Relaxed structures from a DFT study of interstitial F in a stack of amorphous HfO2 and amorphous SiO2 between TiN(001) electrodes with 1.7 more O per nm²

They can include metastable forms and reference structures, such as a clean host or a free molecule. Learned potentials proposed many of the starting structures, and made any amorphous part.

A periodic cell (FHf35N65O122Si24Ti65), relaxed in r2SCAN:
312
Lattice="10.79 0 0 0 10.79 0 -0.2897 2.055 31.5144" pbc="T T T"
N 6.375 0.293 0.023
N 3.93 1.944 0.032
N 8.032 2.747 0.049
N 5.535 4.427 0.001
N 9.69 5.309 0.022
N 7.182 6.888 0.039
N 4.68 8.557 0.035
N 8.852 9.422 0.006
N 2.243 10.235 0.015
Ti 5.975 2.332 0.139
Ti 3.482 4.026 0.112
Ti 1.001 5.696 0.089
Ti 5.121 6.507 0.119
Ti 2.642 8.134 0.115
Ti 4.293 10.626 0.055
N 10.131 3.188 1.942
Ti 10.543 1.104 2.049
N 1.811 1.518 2.047
N 0.147 9.826 2.039
Ti 6.405 0.27 2.115
N 8.464 0.687 2.059
Ti 3.85 1.91 2.111
N 5.969 2.342 2.096
Ti 8.085 2.754 2.087
Ti 1.399 3.539 2.071
N 3.484 4.009 2.087
Ti 5.604 4.428 2.14
N 7.626 4.836 2.067
Ti 9.653 5.277 2.07
N 0.978 5.675 2.059
Ti 3.057 6.083 2.093
N 5.141 6.505 2.098
Ti 7.24 6.921 2.096
N 9.279 7.346 2.057
Ti 0.517 7.781 2.106
N 2.632 8.169 2.091
Ti 4.736 8.597 2.13
N 6.798 8.991 2.065
Ti 8.87 9.413 2.073
Ti 2.198 10.282 2.095
N 4.303 10.649 2.098
Ti 10.116 3.167 3.958
Ti 8.457 0.694 4.24
N 10.527 1.119 4.236
N 3.881 1.929 4.236
Ti 5.968 2.317 4.178
N 8.061 2.766 4.249
N 1.414 3.599 4.179
Ti 3.481 4.027 4.171
N 5.568 4.424 4.214
Ti 7.658 4.828 4.246
N 9.696 5.277 4.176
Ti 0.994 5.679 4.183
N 3.064 6.091 4.225
Ti 5.133 6.514 4.198
N 7.216 6.912 4.222
Ti 9.274 7.337 4.215
N 0.563 7.763 4.201
Ti 2.645 8.153 4.213
N 4.723 8.573 4.223
Ti 6.795 9.006 4.205
N 8.867 9.403 4.186
Ti 0.154 9.833 4.188
N 2.213 10.245 4.238
Ti 4.279 10.635 4.224
N 6.372 11.051 4.216
Ti 1.8 1.538 4.287
F 10.383 3.578 5.905
N 8.36 0.537 6.249
Ti 10.514 0.979 6.338
Ti 7.915 2.727 6.343
Ti 1.567 3.642 6.322
N 3.505 4.021 6.299
Ti 5.517 4.428 6.304
Ti 9.657 5.435 6.297
N 0.991 5.693 6.322
N 5.144 6.502 6.316
Ti 0.576 7.76 6.315
N 2.651 8.164 6.331
Ti 4.736 8.562 6.317
Ti 8.869 9.341 6.32
Ti 6.363 11.022 6.327
N 1.753 1.529 6.38
Ti 3.855 1.926 6.396
N 5.938 2.325 6.359
N 7.635 4.8 6.366
Ti 3.078 6.1 6.384
Ti 7.206 6.899 6.367
N 9.281 7.355 6.362
N 6.795 8.977 6.379
N 0.152 9.807 6.381
Ti 2.222 10.231 6.398
N 4.295 10.635 6.359
N 9.464 2.235 7.331
Ti 8.512 0.779 8.402
Ti 1.718 1.564 8.448
N 1.303 3.601 8.432
Ti 3.455 4.037 8.375
N 5.516 4.423 8.367
N 9.688 5.208 8.385
Ti 0.93 5.673 8.409
Ti 5.161 6.537 8.395
N 0.571 7.734 8.429
Ti 2.675 8.15 8.417
N 4.774 8.585 8.407
N 8.896 9.403 8.398
Ti 4.344 10.556 8.377
N 6.371 11.061 8.444
N 3.841 1.915 8.545
Ti 5.919 2.317 8.48
Ti 7.572 4.774 8.497
N 3.071 6.08 8.527
N 7.226 6.906 8.55
Ti 9.328 7.296 8.478
Ti 6.841 9.059 8.542
Ti 0.119 9.744 8.541
N 2.276 10.207 8.73
N 10.653 0.949 8.838
N 7.838 2.811 8.848
Ti 10.085 3.258 8.753
O 2.909 8.049 10.44
O 8.489 0.687 10.494
O 5.753 2.47 10.515
O 5.185 6.464 10.524
O 9.232 7.099 10.536
O 3.126 4.018 10.555
O 7.537 4.788 10.56
O 1.013 5.795 10.57
O 7.145 8.918 10.599
O 0.195 9.774 10.566
O 1.651 1.951 10.66
Hf 3.791 2.07 10.707
Hf 3.26 6.093 10.687
Hf 7.174 6.797 10.749
O 10.08 3.044 10.776
Hf 7.686 2.723 10.996
Hf 10.604 0.95 11.102
Hf 2.165 9.745 11.074
O 3.954 10.824 11.253
Hf 1.055 3.952 11.466
Hf 10.484 7.08 12.038
Hf 7.904 10.151 12.035
O 1.411 8.153 12.414
O 6.799 1.159 12.491
O 1.323 11.076 12.52
O 2.617 5.467 12.629
O 9.404 1.059 12.731
O 10.49 5.061 12.652
O 3.826 2.144 12.764
O 9.357 8.8 12.754
O 7.99 3.48 12.899
O 7.149 6.669 12.857
O 6.102 9.521 12.946
O 5.097 4.457 13.184
Hf 4.912 11.192 13.217
O 1.378 3.154 13.499
Hf 6.853 4.844 13.836
O 4.178 7.672 13.815
Hf 2.324 7.147 13.868
Hf 3.39 3.906 14.002
Hf 8.051 1.749 14.121
O 10.506 6.991 14.199
Hf 6.122 7.918 14.182
Hf 1.835 1.047 14.32
O 3.353 10.37 14.3
O 8.21 10.4 14.421
Hf 10.646 4.718 14.634
Hf 9.812 8.982 14.765
O 0.208 10.724 15.017
O 5.956 11.637 14.955
O 3.521 2.088 15.114
O 9.676 2.925 15.076
O 1.804 5.473 15.055
O 6.769 3.24 15.206
O 6.07 6.173 15.245
O 1.752 8.38 15.399
O 8.556 5.19 15.496
O 8.002 8.119 15.486
O 4.209 4.259 15.847
O 5.515 9.086 15.792
Hf 3.532 9.218 16.142
O 1.269 2.027 16.233
O 8.189 1.455 16.262
Hf 5.115 2.292 16.288
Hf 7.13 10.316 16.274
O 3.484 7.04 16.522
Hf 10.25 1.123 16.569
O 10.325 7.902 16.704
Hf 8.211 3.507 16.792
O -0.046 5.321 16.754
Hf 1.405 6.815 16.823
Hf 5.013 5.737 16.882
Hf 8.632 6.721 16.908
O 9.186 10.105 16.945
O 3.13 10.894 16.981
O 6.227 3.92 17.542
O 6.081 11.596 17.543
O 6.734 6.782 17.722
O 9.878 2.785 17.75
Hf 2.234 1.6 17.997
O 4.096 2.565 18.132
O 0.505 11.079 18.131
O 1.485 8.476 18.186
O 6.992 9.356 18.168
O 8.674 4.98 18.276
Hf 10.312 9.225 18.405
O 4.137 8.999 18.521
Hf 0.065 4.312 18.607
O 1.605 5.803 18.637
O 4.472 6.241 18.775
O 9.145 7.474 18.992
O 1.496 3.131 19.091
Hf 5.744 7.955 19.073
O 7.528 2.144 19.199
Hf 5.809 3.096 19.337
Hf 7.031 11.01 19.345
Hf 2.525 9.194 19.723
O 9.006 10.344 19.924
O 2.72 11.334 19.88
Hf 2.945 5.749 20.12
Hf 8.412 5.948 20.131
O 5.324 12.022 20.153
O 0.457 9.311 20.387
O 7.036 4.341 20.572
O 4.578 4.507 20.643
O 10.158 4.802 20.556
O 6.311 6.699 20.639
O 6.296 9.4 20.617
O 3.071 7.603 20.708
Si 3.915 11.716 20.901
Si 10.016 10.043 21.185
Si 5.883 5.259 21.294
O 1.726 5.14 21.582
O 4.127 10.266 21.638
O 3.731 2.157 21.928
O 10.573 11.335 21.942
Si 0.295 4.55 21.962
Si 5.675 9.83 22.043
O 8.415 6.245 22.052
O 0.376 2.979 22.296
O 9.296 9.075 22.271
O 6.516 11.145 22.507
O 5.753 5.221 22.885
Si 0.44 1.553 23.011
O 5.638 8.745 23.222
O 10.373 5.196 23.265
O 1.972 11.907 23.344
Si 3.36 1.911 23.516
O 6.558 2.812 23.496
Si 8.931 5.897 23.529
O 0.647 8.473 23.61
Si 9.82 8.656 23.763
Si 6.22 12.057 23.838
O 3.189 9.207 24.025
Si 6.413 4.326 24.084
O 4.618 11.873 24.13
O 7.882 4.956 24.345
O 9.127 7.305 24.293
O 3.191 3.219 24.441
O 10.489 12.22 24.439
Si 4.616 8.573 24.466
Si 1.76 8.894 24.715
O 4.336 7.014 24.792
O 9.541 9.822 24.836
O 7.094 11.49 25.027
O 5.413 4.278 25.359
Si -0.222 10.927 25.442
O 1.242 10.223 25.454
Si 3.862 3.935 25.754
O 1.965 7.673 25.763
O 5.142 9.208 25.858
Si 3.299 6.801 26.048
O 2.978 5.247 26.074
Si 7.168 11.595 26.652
O 7.884 2.224 26.929
O 10.25 11.356 26.93
O 3.774 3.122 27.131
O 7.873 10.218 27.123
O 5.635 11.745 27.169
O 4.015 7.385 27.389
Si 4.928 8.738 27.424
O 8.228 4.824 27.559
O 8.686 7.513 27.587
O 1.706 12.447 27.611
O 10.192 3.018 27.811
Si 8.592 3.282 27.947
Si 0.126 12.371 28.01
O 6.33 8.486 28.138
Si 7.92 8.893 28.084
Si 2.837 2.553 28.338
O 4.171 9.907 28.274
Si 8.56 6.132 28.505
Si 5.007 11.291 28.591
O 3.931 12.404 29.187
O 8.083 2.917 29.433
O 2.098 3.535 29.363
O 9.804 5.653 29.428
O 8.678 9.315 29.44
O 7.339 6.514 29.513
O -0.07 11.798 29.479
O 6.244 11.072 29.558
Ti 8.151 2.775 31.248
Ti 1.599 3.596 31.208
Ti 8.955 9.357 31.249
Ti 9.876 5.268 31.295
Ti 7.29 6.853 31.311
Ti -0.133 11.888 31.325
N 10.276 3.175 31.446
Ti 6.501 11.083 31.415
N 1.156 5.652 31.452
N 2.768 8.145 31.459
N 0.277 9.777 31.501

A periodic cell (FHf35N65O122Si24Ti65), relaxed in r2SCAN:
312
Lattice="10.79 0 0 0 10.79 0 -0.2897 2.055 31.5144" pbc="T T T"
N 6.38 0.284 0.028
N 3.929 1.931 0.02
N 5.532 4.413 0.001
N 9.685 5.292 0.026
N 7.176 6.879 0.041
N 4.679 8.546 0.042
N 8.851 9.411 0.014
N 2.243 10.216 0.018
Ti 5.974 2.317 0.146
N 8.053 2.731 0.063
Ti 3.498 4.007 0.102
Ti 1.002 5.697 0.1
Ti 5.109 6.494 0.124
Ti 2.643 8.126 0.119
Ti 4.298 10.616 0.061
Ti 10.554 1.076 2.046
N 1.818 1.487 2.035
N 10.121 3.165 2.038
N 0.147 9.818 2.05
Ti 6.407 0.255 2.128
N 8.466 0.68 2.081
Ti 3.866 1.891 2.102
N 5.972 2.332 2.11
Ti 8.081 2.737 2.095
Ti 1.385 3.505 2.061
N 3.492 3.991 2.076
Ti 5.598 4.42 2.137
N 7.61 4.822 2.063
Ti 9.631 5.26 2.062
N 0.971 5.662 2.066
Ti 3.054 6.063 2.095
N 5.134 6.495 2.104
Ti 7.235 6.931 2.099
N 9.267 7.352 2.051
Ti 0.498 7.773 2.103
N 2.631 8.156 2.092
Ti 4.741 8.588 2.141
N 6.797 8.987 2.077
Ti 8.857 9.419 2.085
Ti 2.213 10.261 2.088
N 4.312 10.634 2.107
N 1.577 3.437 4.027
N 9.506 5.397 4.048
Ti 10.07 3.063 4.103
Ti 1.042 5.75 4.075
N 10.533 1.097 4.226
N 3.902 1.91 4.246
Ti 5.995 2.316 4.204
N 8.063 2.754 4.241
Ti 3.487 3.986 4.191
N 5.552 4.415 4.227
N 3.046 6.07 4.245
Ti 5.104 6.505 4.218
N 7.194 6.92 4.229
N 0.565 7.745 4.221
Ti 2.642 8.154 4.237
N 4.73 8.57 4.24
Ti 6.804 9.007 4.217
N 8.867 9.406 4.213
Ti 0.155 9.827 4.213
N 2.231 10.228 4.249
Ti 4.3 10.628 4.237
N 6.389 11.05 4.241
Ti 8.462 0.686 4.304
Ti 1.829 1.486 4.294
Ti 7.61 4.829 4.253
Ti 9.274 7.344 4.255
F 0.146 4.404 5.262
N 3.457 4.005 6.329
Ti 5.542 4.418 6.321
N 5.144 6.495 6.333
Ti 0.576 7.759 6.347
Ti 4.757 8.566 6.334
Ti 8.876 9.383 6.348
N 8.451 0.667 6.389
Ti 10.534 1.075 6.398
N 1.808 1.519 6.391
Ti 3.88 1.938 6.422
N 5.959 2.327 6.354
Ti 8.012 2.751 6.403
N 7.624 4.83 6.373
Ti 9.622 5.304 6.417
Ti 3.09 6.089 6.429
Ti 7.203 6.909 6.39
N 9.291 7.316 6.382
N 2.663 8.169 6.358
N 6.812 8.985 6.395
N 0.159 9.813 6.398
Ti 2.233 10.241 6.427
N 4.31 10.639 6.37
Ti 6.379 11.032 6.352
Ti 1.44 3.538 6.47
N 10.005 3.009 6.626
N 1.086 5.827 6.567
Ti 5.934 2.335 8.443
Ti 3.482 4.038 8.403
N 5.529 4.418 8.389
N 9.69 5.246 8.426
Ti 5.178 6.523 8.409
Ti 2.685 8.175 8.441
N 4.782 8.585 8.421
N 8.891 9.387 8.43
Ti 4.376 10.576 8.388
Ti 8.428 0.629 8.457
Ti 1.751 1.535 8.466
Ti 10.085 3.21 8.534
N 1.361 3.616 8.479
Ti 7.58 4.768 8.469
Ti 0.935 5.729 8.508
Ti 9.335 7.34 8.483
N 0.582 7.775 8.471
Ti 0.137 9.755 8.502
N 6.37 11.038 8.482
N 10.533 1.074 8.599
N 3.866 1.915 8.554
N 8.006 2.733 8.646
N 3.088 6.096 8.571
N 7.23 6.904 8.559
Ti 6.831 9.04 8.563
N 2.273 10.232 8.733
O 5.834 2.468 10.487
O 7.578 4.759 10.519
O 5.208 6.457 10.546
O 2.922 8.074 10.475
O 0.203 9.882 10.512
O 8.517 11.469 10.514
O 1.673 1.91 10.627
O 3.142 4.023 10.591
O 1.03 5.817 10.616
O 9.247 7.111 10.555
O 7.15 8.903 10.619
Hf 3.853 2.09 10.701
O 10.093 3.035 10.729
Hf 3.287 6.114 10.721
Hf 7.198 6.785 10.743
Hf 7.765 2.75 10.952
Hf 10.597 0.991 11.12
Hf 2.166 9.786 11.074
O 3.966 10.838 11.245
Hf 1.046 3.933 11.431
Hf 7.911 10.137 12.05
Hf 10.488 7.062 12.057
O 1.389 8.173 12.424
O 6.821 1.141 12.493
O 1.318 11.088 12.527
O 9.436 1.088 12.75
O 10.497 5.038 12.652
O 2.638 5.495 12.656
O 3.897 2.157 12.755
O 9.377 8.812 12.759
O 7.981 3.473 12.868
O 7.167 6.665 12.857
O 6.113 9.513 12.953
O 5.106 4.482 13.159
Hf 4.926 11.189 13.214
O 1.417 3.131 13.45
Hf 6.856 4.843 13.828
O 4.176 7.699 13.835
Hf 2.325 7.163 13.873
Hf 3.405 3.903 13.971
Hf 8.049 1.754 14.114
O 10.474 6.977 14.209
Hf 6.13 7.914 14.191
Hf 1.831 1.055 14.328
O 3.352 10.376 14.291
O 8.218 10.406 14.422
Hf 10.627 4.751 14.644
Hf 9.814 8.99 14.772
O 0.203 10.731 15.026
O 5.954 11.638 14.956
O 3.516 2.09 15.104
O 9.672 2.946 15.074
O 1.777 5.492 15.065
O 6.768 3.242 15.193
O 6.066 6.167 15.238
O 1.734 8.391 15.404
O 8.549 5.199 15.497
O 7.999 8.127 15.49
O 4.207 4.263 15.826
O 5.517 9.09 15.793
Hf 3.531 9.224 16.125
O 1.263 2.037 16.234
O 8.187 1.463 16.255
Hf 5.109 2.296 16.281
Hf 7.128 10.322 16.276
O 3.478 7.048 16.517
Hf 10.245 1.132 16.573
O 10.319 7.918 16.709
Hf 8.207 3.513 16.787
O -0.07 5.346 16.772
Hf 1.397 6.825 16.829
Hf 5.004 5.738 16.874
Hf 8.631 6.728 16.918
O 9.177 10.118 16.957
O 3.122 10.897 16.97
O 6.219 3.919 17.532
O 6.079 11.603 17.543
O 6.724 6.785 17.714
O 9.871 2.793 17.75
Hf 2.231 1.602 17.995
O 4.09 2.567 18.123
O 0.501 11.085 18.133
O 1.476 8.477 18.198
O 6.984 9.359 18.168
O 8.66 4.982 18.281
Hf 10.307 9.235 18.412
O 4.13 9.003 18.524
Hf 0.058 4.317 18.613
O 1.603 5.801 18.636
O 4.465 6.238 18.769
O 9.137 7.476 18.994
O 1.49 3.133 19.088
Hf 5.735 7.956 19.068
O 7.526 2.144 19.197
Hf 5.808 3.095 19.33
Hf 7.027 11.01 19.346
Hf 2.523 9.193 19.729
O 9 10.346 19.928
O 2.716 11.336 19.875
Hf 2.941 5.747 20.119
Hf 8.404 5.949 20.133
O 5.319 12.024 20.149
O 0.452 9.318 20.395
O 7.03 4.338 20.571
O 4.573 4.503 20.637
O 10.15 4.802 20.559
O 6.303 6.695 20.634
O 6.291 9.397 20.615
O 3.07 7.599 20.709
Si 3.91 11.717 20.897
Si 10.007 10.044 21.192
Si 5.876 5.255 21.291
O 1.72 5.14 21.58
O 4.121 10.265 21.633
O 3.725 2.157 21.925
Si 0.289 4.551 21.964
Si 5.669 9.827 22.04
O 10.555 11.338 21.951
O 8.406 6.245 22.054
O 0.37 2.98 22.3
O 9.286 9.072 22.272
O 6.51 11.142 22.502
O 5.746 5.216 22.882
Si 0.432 1.554 23.016
O 5.631 8.743 23.22
O 10.367 5.198 23.265
O 1.965 11.902 23.339
Si 3.353 1.906 23.513
O 6.553 2.807 23.494
Si 8.922 5.896 23.531
O 0.638 8.47 23.607
Si 9.811 8.654 23.764
Si 6.214 12.053 23.835
O 3.181 9.201 24.019
Si 6.406 4.321 24.081
O 4.611 11.868 24.124
O 7.873 4.953 24.344
O 9.118 7.304 24.295
O 3.183 3.213 24.438
O 10.488 12.221 24.447
Si 4.608 8.568 24.464
Si 1.753 8.889 24.711
O 4.329 7.009 24.787
O 9.536 9.822 24.835
O 7.085 11.483 25.024
O 5.406 4.273 25.355
Si -0.225 10.924 25.445
O 1.238 10.219 25.451
Si 3.854 3.928 25.752
O 1.958 7.667 25.757
O 5.132 9.203 25.857
Si 3.292 6.795 26.042
O 2.971 5.241 26.069
Si 7.161 11.583 26.649
O 7.878 2.21 26.928
O 10.247 11.345 26.936
O 3.768 3.114 27.128
O 7.867 10.205 27.117
O 5.63 11.732 27.171
O 4.006 7.377 27.384
Si 4.92 8.73 27.423
O 8.218 4.81 27.558
O 8.676 7.499 27.588
O 1.703 12.435 27.608
O 10.188 3.012 27.8
Si 8.587 3.268 27.945
Si 0.124 12.366 28.011
O 6.323 8.473 28.133
Si 7.911 8.884 28.082
Si 2.834 2.542 28.337
O 4.167 9.898 28.277
Si 8.537 6.121 28.502
Si 5.006 11.28 28.596
O 3.929 12.395 29.186
O 8.087 2.906 29.434
O 2.09 3.521 29.359
O 9.793 5.637 29.423
O 8.671 9.304 29.437
O 7.328 6.495 29.52
O -0.076 11.807 29.484
O 6.241 11.063 29.565
Ti 8.151 2.768 31.25
Ti 1.61 3.583 31.213
Ti 8.947 9.356 31.247
Ti 9.861 5.248 31.256
Ti 7.275 6.851 31.325
Ti -0.132 11.851 31.334
Ti 6.499 11.07 31.43
N 10.266 3.18 31.469
N 1.15 5.624 31.458
N 2.77 8.133 31.459
N 0.272 9.774 31.494

A periodic cell (FHf35N65O122Si24Ti65), relaxed in r2SCAN:
312
Lattice="10.79 0 0 0 10.79 0 -0.2897 2.055 31.5144" pbc="T T T"
N 6.401 0.269 0.025
N 3.948 1.922 0.017
N 5.546 4.392 0.005
N 9.697 5.251 0.023
N 7.193 6.858 0.044
N 4.699 8.529 0.031
N 8.875 9.386 0.008
N 2.265 10.194 0.014
Ti 5.972 2.305 0.142
N 8.071 2.712 0.071
Ti 3.506 3.982 0.112
Ti 1.005 5.664 0.079
Ti 5.134 6.473 0.121
Ti 2.665 8.127 0.11
Ti 4.327 10.602 0.051
Ti 10.555 1.071 2.05
N 1.825 1.486 2.047
N 10.138 3.147 2.047
N 0.991 5.641 2.002
N 0.169 9.802 2.046
Ti 6.436 0.238 2.122
N 8.488 0.661 2.078
Ti 3.887 1.886 2.108
N 5.993 2.314 2.107
Ti 8.117 2.72 2.091
Ti 1.379 3.499 2.072
N 3.493 3.976 2.086
Ti 5.613 4.401 2.141
N 7.641 4.798 2.072
Ti 9.665 5.225 2.064
Ti 3.07 6.055 2.111
N 5.158 6.478 2.089
Ti 7.269 6.903 2.111
N 9.3 7.309 2.058
Ti 0.532 7.745 2.09
N 2.654 8.143 2.079
Ti 4.763 8.576 2.119
N 6.827 8.965 2.068
Ti 8.897 9.383 2.095
Ti 2.222 10.248 2.088
N 4.332 10.626 2.097
Ti 0.997 5.647 3.959
N 10.555 1.072 4.21
Ti 1.846 1.487 4.228
N 3.902 1.91 4.239
Ti 5.985 2.301 4.194
N 8.058 2.728 4.223
N 1.409 3.546 4.187
Ti 3.467 3.979 4.207
N 5.559 4.395 4.218
Ti 7.63 4.789 4.224
N 9.693 5.214 4.181
N 3.065 6.061 4.248
Ti 5.178 6.504 4.184
N 7.242 6.892 4.223
N 0.592 7.707 4.243
Ti 2.663 8.147 4.198
N 4.768 8.56 4.217
Ti 6.851 8.988 4.197
N 8.904 9.379 4.205
Ti 0.172 9.796 4.209
N 2.253 10.223 4.231
Ti 4.342 10.625 4.23
N 6.418 11.035 4.227
Ti 8.478 0.67 4.284
Ti 10.125 3.142 4.25
Ti 9.321 7.283 4.262
F 0.712 5.259 5.912
N 2.774 8.288 6.24
N 5.978 2.309 6.331
Ti 1.423 3.394 6.336
N 3.462 4.031 6.338
Ti 5.602 4.392 6.307
Ti 9.516 5.198 6.305
Ti 3.231 6.115 6.288
N 5.197 6.491 6.349
Ti 4.781 8.565 6.335
Ti 8.915 9.382 6.315
Ti 6.422 11.024 6.334
N 8.485 0.662 6.366
Ti 10.562 1.067 6.364
N 1.84 1.46 6.359
Ti 3.903 1.922 6.405
Ti 8.039 2.723 6.371
N 10.109 3.139 6.365
N 7.599 4.801 6.352
Ti 7.243 6.908 6.356
N 9.356 7.297 6.369
Ti 0.626 7.829 6.375
N 6.847 8.975 6.383
N 0.188 9.808 6.381
Ti 2.261 10.255 6.381
N 4.349 10.631 6.357
N 1.715 6.556 7.322
Ti 8.452 0.647 8.434
Ti 1.774 1.584 8.446
Ti 5.973 2.301 8.425
Ti 10.145 3.213 8.416
Ti 3.487 4.027 8.383
N 5.575 4.385 8.368
N 9.758 5.247 8.385
Ti 2.632 7.983 8.406
N 4.801 8.55 8.411
N 8.911 9.39 8.402
Ti 4.39 10.536 8.38
N 10.565 1.103 8.541
N 3.884 1.909 8.547
N 1.387 3.66 8.466
Ti 7.606 4.744 8.454
Ti 5.207 6.536 8.457
Ti 9.374 7.331 8.465
Ti 0.145 9.758 8.514
N 6.396 11.024 8.474
N 8.052 2.736 8.6
N 7.263 6.885 8.561
Ti 6.877 9.042 8.56
N 0.473 7.856 8.695
N 2.305 10.183 8.728
Ti 0.908 5.675 8.755
N 3.317 5.959 8.864
O 8.567 0.694 10.494
O 5.888 2.445 10.454
O 7.63 4.752 10.492
O 2.937 8.027 10.48
O 0.214 9.921 10.515
O 1.718 1.867 10.601
O 5.309 6.497 10.592
O 9.308 7.082 10.582
O 7.211 8.901 10.598
Hf 3.902 2.064 10.687
O 10.139 3.041 10.711
O 3.16 3.986 10.734
O 1.086 5.812 10.719
Hf 7.288 6.784 10.758
Hf 7.819 2.751 10.934
Hf 3.423 6.12 10.921
Hf 2.189 9.754 11.019
Hf 10.639 1.007 11.143
O 3.98 10.811 11.24
Hf 1.088 3.894 11.487
Hf 7.953 10.153 12.023
Hf 10.506 7.043 12.12
O 6.855 1.12 12.482
O 1.418 8.093 12.499
O 1.351 11.039 12.531
O 4.135 2.144 12.722
O 10.544 5.012 12.725
O 9.422 8.863 12.745
O 9.461 1.129 12.758
O 2.598 5.433 12.796
O 7.975 3.488 12.854
O 7.237 6.668 12.873
O 6.172 9.493 12.926
O 5.126 4.57 13.018
Hf 4.946 11.12 13.205
O 1.551 2.969 13.343
O 4.227 7.617 13.613
Hf 3.488 3.794 13.835
Hf 6.836 4.848 13.809
Hf 2.394 7.141 13.97
Hf 8.037 1.777 14.106
O 10.242 6.986 14.246
Hf 6.118 7.904 14.162
Hf 1.805 1.017 14.335
O 3.354 10.344 14.299
O 8.225 10.432 14.428
Hf 10.461 4.894 14.726
Hf 9.771 9.024 14.765
O 5.946 11.626 14.941
O 3.502 2.043 15.051
O 9.625 3.005 15.093
O 0.149 10.762 15.058
O 6.707 3.246 15.165
O 1.572 5.592 15.169
O 6.014 6.17 15.206
O 1.676 8.451 15.401
O 7.942 8.191 15.531
O 8.444 5.228 15.55
O 4.163 4.258 15.72
O 5.445 9.086 15.748
O 8.138 1.496 16.243
O 1.229 2.077 16.24
Hf 3.479 9.284 16.177
Hf 7.086 10.314 16.248
Hf 5.056 2.275 16.257
O 3.42 7.06 16.369
Hf 10.199 1.189 16.579
O 10.259 8.02 16.728
Hf 8.122 3.518 16.819
Hf 4.931 5.732 16.813
Hf 1.302 6.9 16.846
O 10.546 5.497 16.869
Hf 8.581 6.774 16.963
O 3.089 10.986 16.961
O 9.091 10.214 17.054
O 6.134 3.947 17.499
O 6.013 11.585 17.513
O 6.639 6.792 17.694
O 9.832 2.853 17.756
Hf 2.168 1.669 18.006
O 4.044 2.605 18.106
O 1.443 8.557 18.201
O 6.908 9.353 18.155
O 0.459 11.145 18.151
O 8.554 4.995 18.329
Hf 10.26 9.307 18.434
O 4.061 9.034 18.475
Hf -0.021 4.379 18.645
O 1.526 5.862 18.638
O 4.359 6.264 18.696
O 9.08 7.502 19.009
Hf 5.654 7.959 19.041
O 7.469 2.179 19.093
O 1.451 3.218 19.094
Hf 5.751 3.127 19.305
Hf 6.985 11.024 19.302
Hf 2.485 9.244 19.743
O 8.952 10.379 19.949
O 2.689 11.384 19.878
Hf 2.881 5.779 20.1
O 5.298 12.053 20.135
Hf 8.329 5.979 20.15
O 0.42 9.371 20.415
O 6.965 4.337 20.587
O 4.505 4.533 20.608
O 10.081 4.832 20.587
O 6.226 6.695 20.612
O 6.241 9.414 20.588
O 3.067 7.636 20.683
Si 3.891 11.75 20.895
Si 9.964 10.085 21.211
Si 5.807 5.259 21.29
O 1.656 5.206 21.577
O 4.088 10.289 21.618
O 3.725 2.182 21.937
Si 0.24 4.594 21.98
Si 5.637 9.839 22.022
O 10.494 11.389 21.966
O 8.324 6.278 22.073
O 0.352 3.025 22.322
O 9.256 9.097 22.284
O 6.475 11.151 22.496
O 5.677 5.208 22.88
Si 0.406 1.591 23.024
O 5.598 8.748 23.198
O 10.306 5.235 23.276
O 1.941 11.917 23.309
Si 3.331 1.913 23.518
O 6.524 2.812 23.505
Si 8.86 5.93 23.542
O 0.606 8.471 23.613
Si 9.781 8.675 23.774
Si 6.187 12.055 23.837
O 3.156 9.199 24.003
Si 6.359 4.329 24.082
O 4.584 11.868 24.13
O 9.066 7.337 24.307
O 7.815 4.982 24.352
Si 4.584 8.569 24.45
O 3.147 3.206 24.459
O 10.488 12.254 24.467
Si 1.732 8.895 24.705
O 4.303 7.01 24.777
O 9.524 9.854 24.836
O 7.066 11.479 25.019
O 5.368 4.28 25.361
O 1.233 10.234 25.437
Si -0.228 10.944 25.449
Si 3.822 3.932 25.767
O 1.939 7.678 25.758
O 5.113 9.201 25.843
Si 3.271 6.799 26.038
O 2.937 5.247 26.069
Si 7.156 11.576 26.645
O 7.882 2.199 26.924
O 10.251 11.344 26.946
O 3.758 3.131 27.15
O 7.862 10.197 27.111
O 5.627 11.731 27.171
O 3.993 7.378 27.377
Si 4.911 8.728 27.412
O 8.206 4.798 27.553
O 8.667 7.488 27.576
O 1.71 12.435 27.614
O 10.19 3.014 27.792
Si 8.587 3.258 27.942
Si 0.13 12.373 28.012
O 6.316 8.46 28.117
Si 7.905 8.873 28.074
O 4.167 9.896 28.273
Si 2.832 2.543 28.36
Si 8.531 6.111 28.491
Si 5.011 11.275 28.599
O 3.939 12.391 29.194
O 8.098 2.896 29.434
O 2.086 3.508 29.386
O 9.8 5.624 29.396
O 8.671 9.282 29.431
O 7.337 6.485 29.525
O -0.074 11.814 29.484
O 6.252 11.048 29.559
Ti 9.896 5.238 31.218
Ti 8.966 9.341 31.238
Ti 8.165 2.75 31.253
Ti 1.631 3.565 31.267
Ti 7.308 6.829 31.338
Ti -0.125 11.819 31.326
Ti 6.524 11.044 31.426
N 10.274 3.168 31.483
N 1.149 5.615 31.454
N 2.796 8.116 31.467
N 0.286 9.762 31.477
